We ran r²SCAN on Ni₈N [Fm3̄m] (without spin polarization) and found that its density of states within about 0.2 eV of the Fermi level is 1.453 states/eV per atom.

When Mn₄Co₃Pt [P4/mmm] is calculated with PET-OMat-S (machine-learned potential), the shear modulus (Hill average) is 79.14 GPa, the Young's modulus (Hill average) is 210.3 GPa, the elastic constant C11 is 264.9 GPa, the elastic constant C12 is 149.4 GPa, the elastic constant C13 is 182.9 GPa and the elastic constant C33 is 295.1 GPa.